First-principles data

compound	symmetry	system	method	result
TiAl2Br8	C2/c	Hg substituting for Al, 1 in 8	r2SCAN+D3(BJ)	net spin moment of the cell 7 μB; largest spin moment on one atom 1.673 μB
LaPdGe2Si	-	(100)-oriented slab, about 11 Å thick (on the ordered crystal's own axes)	vdW-DF2	work function 4.19 eV